r²SCAN + SOC run on Ni3Sn-type La3Al [P63/mmc], r2SCAN structure finished: resistivity–mean free path product for transport along a, constant-λ approximation = 13.3 ×10⁻¹⁶ Ω m², ρλ along the c axis at constant λ = 21.5 ×10⁻¹⁶ Ω m², ρλ product (constant mean free path, from the direction-averaged conductivity) = 15.3 ×10⁻¹⁶ Ω m²
r2SCAN run on SrPd4B [Pnma], r2SCAN structure, axes b < a < c finished: resistivity–mean free path product for transport along a, constant-λ approximation = 15.6 ×10⁻¹⁶ Ω m², resistivity–mean free path product for transport along b, constant-λ approximation = 28.2 ×10⁻¹⁶ Ω m², ρλ along the c axis at constant λ = 41.9 ×10⁻¹⁶ Ω m², ρλ product (constant mean free path, from the direction-averaged conductivity) = 24.3 ×10⁻¹⁶ Ω m²
LAK run on orthorhombic Rh5Ga2As [Pbam, #55], r²SCAN geometry, c < a < b setting finished: resistivity–mean free path product for transport along a, constant-λ approximation = 18.9 ×10⁻¹⁶ Ω m², resistivity–mean free path product for transport along b, constant-λ approximation = 21.6 ×10⁻¹⁶ Ω m², ρλ along the c axis at constant λ = 14.5 ×10⁻¹⁶ Ω m², ρλ product (constant mean free path, from the direction-averaged conductivity) = 17.8 ×10⁻¹⁶ Ω m²
r2SCAN run on hexagonal Zr5AgPb3 [P63/mcm, #193], geometry optimized at the r²SCAN level finished: resistivity–mean free path product for transport along a, constant-λ approximation = 42.2 ×10⁻¹⁶ Ω m², ρλ along the c axis at constant λ = 10.8 ×10⁻¹⁶ Ω m², ρλ product (constant mean free path, from the direction-averaged conductivity) = 21.4 ×10⁻¹⁶ Ω m²
LAK run on tetragonal Cr5B3 [I4/mcm, #140], geometry optimized at the r²SCAN level finished: resistivity–mean free path product for transport along a, constant-λ approximation = 8.59 ×10⁻¹⁶ Ω m², ρλ along the c axis at constant λ = 7.30 ×10⁻¹⁶ Ω m², ρλ product (constant mean free path, from the direction-averaged conductivity) = 8.11 ×10⁻¹⁶ Ω m²
RPBE run on Heusler LiAg2In [Fm-3m] (remark: not checked against measurements) finished: ρ₀λ product (constant mean free path approximation) = 10.1 ×10⁻¹⁶ Ω m²
TASK run on cubic Li2PdAl [F-43m, #216] (remark: not checked against measurements) finished: ρ₀λ product (constant mean free path approximation) = 8.28 ×10⁻¹⁶ Ω m²
r2SCAN run on BaZnPb [P63/mmc], r2SCAN structure finished: resistivity–mean free path product for transport along a, constant-λ approximation = 100 ×10⁻¹⁶ Ω m², ρλ along the c axis at constant λ = 252 ×10⁻¹⁶ Ω m², ρλ product (constant mean free path, from the direction-averaged conductivity) = 125 ×10⁻¹⁶ Ω m²
RPBE run on Ni5Ga3 [Cmmm], with the a axis shorter than b (remark: not checked against measurements) finished: resistivity–mean free path product for transport along a, constant-λ approximation = 11.7 ×10⁻¹⁶ Ω m², resistivity–mean free path product for transport along b, constant-λ approximation = 16.2 ×10⁻¹⁶ Ω m², ρλ along the c axis at constant λ = 13.0 ×10⁻¹⁶ Ω m², ρλ averaged over directions at constant λ = 13.4 ×10⁻¹⁶ Ω m²
PBEsol run on SrHg3 [P63/mmc], r2SCAN structure finished: resistivity–mean free path product for transport along a, constant-λ approximation = 15.2 ×10⁻¹⁶ Ω m², ρλ along the c axis at constant λ = 11.7 ×10⁻¹⁶ Ω m², ρλ product (constant mean free path, from the direction-averaged conductivity) = 13.8 ×10⁻¹⁶ Ω m²
r²SCAN + SOC run on hexagonal Hf3Cu4Si2 [P-62m, #189], geometry optimized at the r²SCAN level finished: resistivity–mean free path product for transport along a, constant-λ approximation = 28.2 ×10⁻¹⁶ Ω m², ρλ along the c axis at constant λ = 27.9 ×10⁻¹⁶ Ω m², ρλ product (constant mean free path, from the direction-averaged conductivity) = 28.1 ×10⁻¹⁶ Ω m²
HSE06 run on rock-salt YSb [Fm-3m], r2SCAN structure (remark: without dispersion, so weakly bound layers or chains may lie too far apart) finished: ρ₀λ product (constant mean free path approximation) = 86.5 ×10⁻¹⁶ Ω m²
LAK run on L10 PtCd (remark: not checked against measurements) finished: resistivity–mean free path product for transport along a, constant-λ approximation = 12.5 ×10⁻¹⁶ Ω m², ρλ along the c axis at constant λ = 9.49 ×10⁻¹⁶ Ω m², ρλ averaged over directions at constant λ = 11.3 ×10⁻¹⁶ Ω m²
LAK run on orthorhombic Ca2MgPt2 [Immm, #71], r²SCAN geometry, a < b < c setting finished: resistivity–mean free path product for transport along a, constant-λ approximation = 13.0 ×10⁻¹⁶ Ω m², resistivity–mean free path product for transport along b, constant-λ approximation = 13.0 ×10⁻¹⁶ Ω m², ρλ along the c axis at constant λ = 20.0 ×10⁻¹⁶ Ω m², ρλ product (constant mean free path, from the direction-averaged conductivity) = 14.7 ×10⁻¹⁶ Ω m²
PBEsol run on orthorhombic La3Sn5 [Cmcm, #63], r²SCAN geometry, b < a < c setting finished: resistivity–mean free path product for transport along a, constant-λ approximation = 30.4 ×10⁻¹⁶ Ω m², resistivity–mean free path product for transport along b, constant-λ approximation = 30.3 ×10⁻¹⁶ Ω m², ρλ along the c axis at constant λ = 21.1 ×10⁻¹⁶ Ω m², ρλ product (constant mean free path, from the direction-averaged conductivity) = 26.5 ×10⁻¹⁶ Ω m²
r²SCAN + SOC run on hexagonal Ti3Rh2In3 [P-62m, #189], geometry optimized at the r²SCAN level finished: resistivity–mean free path product for transport along a, constant-λ approximation = 44.8 ×10⁻¹⁶ Ω m², ρλ along the c axis at constant λ = 16.0 ×10⁻¹⁶ Ω m², ρλ product (constant mean free path, from the direction-averaged conductivity) = 28.0 ×10⁻¹⁶ Ω m²
LAK run on hexagonal HfRhGe [P-62m, #189], geometry optimized at the r²SCAN level finished: resistivity–mean free path product for transport along a, constant-λ approximation = 25.9 ×10⁻¹⁶ Ω m², ρλ along the c axis at constant λ = 13.2 ×10⁻¹⁶ Ω m², ρλ product (constant mean free path, from the direction-averaged conductivity) = 19.6 ×10⁻¹⁶ Ω m²
TASK run on D019 Ni3Sn (remark: not checked against measurements) finished: resistivity–mean free path product for transport along a, constant-λ approximation = 19.3 ×10⁻¹⁶ Ω m², ρλ along the c axis at constant λ = 7.37 ×10⁻¹⁶ Ω m², ρλ averaged over directions at constant λ = 12.5 ×10⁻¹⁶ Ω m²
TASK run on hexagonal HfBe2 [P6/mmm, #191] (remark: not checked against measurements; the lattice has imaginary phonons at 295 K in one or more functionals) finished: resistivity–mean free path product for transport along a, constant-λ approximation = 10.2 ×10⁻¹⁶ Ω m², ρλ along the c axis at constant λ = 7.20 ×10⁻¹⁶ Ω m², ρλ averaged over directions at constant λ = 8.95 ×10⁻¹⁶ Ω m²
LAK run on tetragonal Y3Au2 [P4/mbm, #127], geometry optimized at the r²SCAN level finished: resistivity–mean free path product for transport along a, constant-λ approximation = 26.2 ×10⁻¹⁶ Ω m², ρλ along the c axis at constant λ = 21.1 ×10⁻¹⁶ Ω m², ρλ product (constant mean free path, from the direction-averaged conductivity) = 24.3 ×10⁻¹⁶ Ω m²
HSE06 run on half-Heusler MgCuBi [F-43m, #216], geometry optimized at the r²SCAN level finished: ρ₀λ product (constant mean free path approximation) = 35.3 ×10⁻¹⁶ Ω m²
LAK run on monoclinic CaPdSi [P21/c, #14], r²SCAN geometry, b < a < c setting finished: ρλ product (constant mean free path, from the direction-averaged conductivity) = 27.1 ×10⁻¹⁶ Ω m²
PBEsol run on cubic La3Ga [Pm-3m, #221], geometry optimized at the r²SCAN level (remark: the lattice has imaginary phonons at 295 K in one or more functionals) finished: ρ₀λ product (constant mean free path approximation) = 11.2 ×10⁻¹⁶ Ω m²
r²SCAN + SOC run on orthorhombic Re3B [Cmcm, #63], structure optimized with r2SCAN, axes chosen so that b > c > a finished: resistivity–mean free path product for transport along a, constant-λ approximation = 7.62 ×10⁻¹⁶ Ω m², resistivity–mean free path product for transport along b, constant-λ approximation = 19.2 ×10⁻¹⁶ Ω m², ρλ along the c axis at constant λ = 9.33 ×10⁻¹⁶ Ω m², ρλ product (constant mean free path, from the direction-averaged conductivity) = 10.3 ×10⁻¹⁶ Ω m²